Computed values

[CCSD(T)//ωB97X-D3(BJ)] gaseous Mo(CNMe), name: (methyl isocyanide)molybdenum (remark: a ground state's spin is unsure): vertical IE = 6.41 eV
[B2GP-PLYP-D3(BJ)//ωB97X-D3(BJ)] gaseous Al(SiH3)3, name: tris(silyl)aluminium (remark: not checked against measurements): vertical IE = 9.07 eV, AIE = 8.22 eV, electron affinity at the fixed neutral geometry = 1.09 eV, adiabatic electron affinity EA_ad = 1.42 eV, VDE of the anion = 2.03 eV
[ωB97M-V//ωB97X-D3(BJ)] gaseous GaMe2(vinyl), name: dimethyl(vinyl)gallium (remark: not checked against measurements): vertical IE = 9.60 eV, AIE = 8.64 eV
[CCSD(T)//ωB97X-D3(BJ)] gaseous YOCl, name: chlorooxoyttrium (remark: not checked against measurements): vertical IE = 9.45 eV, AIE = 9.00 eV, electron affinity at the fixed neutral geometry = 1.33 eV, adiabatic electron affinity EA_ad = 1.44 eV, VDE of the anion = 1.47 eV
[r²SCAN-D4//ωB97X-D3(BJ)] gaseous HfF(OH)2, name: fluorodihydroxohafnium (remark: not checked against measurements): vertical IE = 7.30 eV, AIE = 6.93 eV, electron affinity at the fixed neutral geometry = 0.40 eV, adiabatic electron affinity EA_ad = 0.55 eV, VDE of the anion = 1.03 eV
[CCSD(T)//ωB97X-D3(BJ)] gaseous FeH(CO)2, name: dicarbonylhydridoiron (remark: not checked against measurements; a ground state's spin is unsure): vertical IE = 7.81 eV, electron affinity at the fixed neutral geometry = 1.20 eV, adiabatic electron affinity EA_ad = 1.87 eV
[r²SCAN-D4//ωB97X-D3(BJ)] gaseous SiMe2(nPr), name: dimethyl(propyl)silicon (remark: not checked against measurements): vertical IE = 7.13 eV, AIE = 6.09 eV, electron affinity at the fixed neutral geometry = 0.13 eV, VDE of the anion = 1.30 eV
[PBE0-D3(BJ)//ωB97X-D3(BJ)] gaseous GaH(OEt), name: ethoxohydridogallium (remark: not checked against measurements): vertical IE = 7.99 eV, AIE = 6.92 eV, electron affinity at the fixed neutral geometry = 0.96 eV, adiabatic electron affinity EA_ad = 1.47 eV, VDE of the anion = 1.86 eV
[PBE0-D3(BJ)//ωB97X-D3(BJ)] gaseous TiH2F2, name: difluorodihydridotitanium (remark: not checked against measurements): vertical IE = 11.86 eV, first adiabatic ionization energy (cation relaxes to a rearranged structure) = 8.04 eV, electron affinity at the fixed neutral geometry = 1.31 eV, adiabatic electron affinity EA_ad = 1.74 eV, VDE of the anion = 2.09 eV
[PBE0-D3(BJ)//ωB97X-D3(BJ)] gaseous NiF(dmamp), name: (1-dimethylamino-2-methyl-2-propoxo)fluoronickel (remark: not checked against measurements): vertical IE = 8.62 eV, AIE = 8.16 eV, adiabatic electron affinity EA_ad = 0.69 eV, VDE of the anion = 1.05 eV
[PBE0-D3(BJ)//ωB97X-D3(BJ)] gaseous IrF(NH2), name: amidofluoroiridium (remark: not checked against measurements; a ground state's spin is unsure): vertical IE = 9.00 eV, AIE = 8.98 eV, electron affinity at the fixed neutral geometry = 1.51 eV, adiabatic electron affinity EA_ad = 1.83 eV
[CCSD(T)//ωB97X-D3(BJ)] gaseous CH2I, name: iodomethyl radical (remark: not checked against measurements): vertical IE = 8.26 eV, electron affinity at the fixed neutral geometry = 0.47 eV, adiabatic electron affinity EA_ad = 1.12 eV, VDE of the anion = 1.90 eV
[PBE0-D3(BJ)//ωB97X-D3(BJ)] gaseous SbFBr, name: bromofluoroantimony (remark: not checked against measurements): vertical IE = 8.43 eV, AIE = 8.35 eV, electron affinity at the fixed neutral geometry = 1.44 eV
[PBE0-D3(BJ)//ωB97X-D3(BJ)] gaseous Sb4, name: tetraantimony (remark: not checked against measurements): vertical IE = 7.98 eV, AIE = 7.60 eV, adiabatic electron affinity EA_ad = 0.79 eV, VDE of the anion = 1.41 eV
[CCSD(T)//ωB97X-D3(BJ)] gaseous GeClBr2, name: dibromochlorogermyl radical (remark: not checked against measurements): vertical IE = 9.18 eV, AIE = 8.17 eV, electron affinity at the fixed neutral geometry = 3.02 eV, adiabatic electron affinity EA_ad = 3.86 eV, VDE of the anion = 4.45 eV
[r²SCAN-D4//ωB97X-D3(BJ)] gaseous Zn(NEtMe)2, name: bis(ethylmethylamido)zinc (remark: not checked against measurements): vertical IE = 6.91 eV, AIE = 6.56 eV